{"formula": "low-density amorphous structure of InGaZnO4 at 4.75 grams per cubic centimetre", "case": "O atom (neighbours Ga at 1.86 Å (which has 4 O), In at 2.13 Å (5 O), In at 2.24 Å (5 O), In at 2.25 Å (5 O); 2.49 Å from the defect) at an O vacancy holding two H (charge 0; as two H on metals; the missing O was bonded to 2 In and 1 Ga; nearest metals Ga at 1.7 Å, In at 2.0 Å, In at 2.4 Å, Ga at 3.3 Å and Zn at 3.8 Å)", "xc": "HSE06 on r²SCAN geometries", "remark": "such values missed their lab check; a learned potential made the glass", "¹⁷O quadrupole coupling constant (C_Q) [MHz]": 2.41, "quadrupolar asymmetry parameter ηQ": 0.55}